Computed values

Rb2MnZr3S8 (R3m) was studied in r2SCAN+rVV10, where its number of 4p electrons per rubidium atom in filled states equals 6.0, its DOS-weighted average of E − E$_{VBM}$ over occupied Rb 4p states equals -11.26 eV, its number of 3d electrons per manganese atom in filled states equals 5.3, its DOS-weighted average of E − E$_{VBM}$ over occupied Mn 3d states equals -2.62 eV, its number of 4d electrons per zirconium atom in filled states equals 2.6 and its number of 3p electrons per sulfur atom in filled states equals 4.8.
NaCrGeS$_{3}$ (P2$_{1}$/m) was studied in r2SCAN+rVV10, where its number of 3d electrons per chromium atom in filled states equals 4.7, its DOS-weighted average of E − E$_{VBM}$ over occupied Cr 3d states equals -2.58 eV, its number of 4s electrons per germanium atom in filled states equals 1.7, its DOS-weighted average of E − E$_{VBM}$ over occupied Ge 4s states equals -7.24 eV, its number of 4p electrons per germanium atom in filled states equals 2.1 and its number of 3p electrons per sulfur atom in filled states equals 4.7.
Ti$_{2}$Nb$_{3}$Al$_{3}$ (Pmmm) was studied in r²SCAN, where its number of 3d electrons per titanium atom in filled states equals 2.8, its centre of gravity of the occupied Ti 3d states with respect to the Fermi energy equals -1.50 eV, its number of 4d electrons per niobium atom in filled states equals 4.4, its centre of gravity of the occupied Nb 4d states with respect to the Fermi energy equals -1.94 eV, its number of 3p electrons per aluminum atom in filled states equals 2.3 and its centre of gravity of the occupied Al 3p states with respect to the Fermi energy equals -2.89 eV.
C15H16O4 (P21) was studied in r2SCAN+rVV10, where its number of 2p electrons per carbon atom in filled states equals 2.7, its DOS-weighted average of E − E$_{VBM}$ over occupied C 2p states equals -4.90 eV, its number of 1s electrons per hydrogen atom in filled states equals 0.7, its DOS-weighted average of E − E$_{VBM}$ over occupied H 1s states equals -5.53 eV, its number of 2p electrons per oxygen atom in filled states equals 4.5 and its DOS-weighted average of E − E$_{VBM}$ over occupied O 2p states equals -4.20 eV.
Hf$_{2}$Pt$_{9}$Cu (P4/mmm) was studied in r²SCAN, where its number of 5d electrons per hafnium atom in filled states equals 2.9, its centre of gravity of the occupied Hf 5d states with respect to the Fermi energy equals -3.88 eV, its number of 5d electrons per platinum atom in filled states equals 8.9, its centre of gravity of the occupied Pt 5d states with respect to the Fermi energy equals -3.55 eV, its number of 3d electrons per copper atom in filled states equals 9.8 and its centre of gravity of the occupied Cu 3d states with respect to the Fermi energy equals -1.98 eV.
Within r²SCAN, Zr$_{2}$Fe$_{3}$Co (R$\bar{3}$m) is found to have a number of 4d electrons per zirconium atom in filled states of 3.2, a centre of gravity of the occupied Zr 4d states with respect to the Fermi energy of -2.44 eV, a number of 3d electrons per iron atom in filled states of 6.7, a centre of gravity of the occupied Fe 3d states with respect to the Fermi energy of -2.79 eV, a number of 3d electrons per cobalt atom in filled states of 7.7 and a centre of gravity of the occupied Co 3d states with respect to the Fermi energy of -2.72 eV.
Ga$_{2}$Se$_{2}$S (Cc) was studied in r²SCAN, where its number of 4s electrons per gallium atom in filled states equals 1.0, its DOS-weighted average of E − E$_{VBM}$ over occupied Ga 4s states equals -7.61 eV, its number of 4p electrons per gallium atom in filled states equals 1.7, its number of 4p electrons per selenium atom in filled states equals 4.4, its DOS-weighted average of E − E$_{VBM}$ over occupied Se 4p states equals -2.55 eV and its number of 3p electrons per sulfur atom in filled states equals 4.5.
SrTiGeO$_{5}$ (P2$_{1}$/c) was studied in r²SCAN, where its number of 2p electrons per oxygen atom in filled states equals 5.0 and its DOS-weighted average of E − E$_{VBM}$ over occupied O 2p states equals -2.00 eV.
Within r²SCAN, ScHf$_{3}$Rh$_{4}$ (Pmmm) is found to have a number of 3d electrons per scandium atom in filled states of 1.7, a centre of gravity of the occupied Sc 3d states with respect to the Fermi energy of -2.82 eV, a number of 5d electrons per hafnium atom in filled states of 2.9, a centre of gravity of the occupied Hf 5d states with respect to the Fermi energy of -3.31 eV, a number of 4d electrons per rhodium atom in filled states of 8.3 and a centre of gravity of the occupied Rh 4d states with respect to the Fermi energy of -3.34 eV.
Within r2SCAN+rVV10, Na$_{3}$Sr$_{3}$AlP$_{4}$ (P6$_{3}$mc) is found to have a number of 3p electrons per aluminum atom in filled states of 2.0, a number of 3p electrons per phosphorus atom in filled states of 4.7 and a DOS-weighted average of E − E$_{VBM}$ over occupied P 3p states of -1.33 eV.
NbVS5 (P21/m) was studied in r2SCAN+rVV10, where its number of 4d electrons per niobium atom in filled states equals 4.0, its number of 3d electrons per vanadium atom in filled states equals 3.7, its centre of gravity of the occupied V 3d states with respect to the Fermi energy equals -2.59 eV, its number of 3p electrons per sulfur atom in filled states equals 4.4 and its centre of gravity of the occupied S 3p states with respect to the Fermi energy equals -3.93 eV.
Within r2SCAN+rVV10, RbKAgSb (P2$_{1}$/m) is found to have a number of 4p electrons per rubidium atom in filled states of 6.0, a DOS-weighted average of E − E$_{VBM}$ over occupied Rb 4p states of -11.91 eV, a number of 3p electrons per potassium atom in filled states of 6.0, a DOS-weighted average of E − E$_{VBM}$ over occupied K 3p states of -14.52 eV, a number of 4d electrons per silver atom in filled states of 9.9 and a DOS-weighted average of E − E$_{VBM}$ over occupied Ag 4d states of -3.88 eV.